Computed values

Si: the Si(001) surface with 2 F and 1 Si added, structure d3412a / PBEsol / total energy change from the initial state: 1.09 eV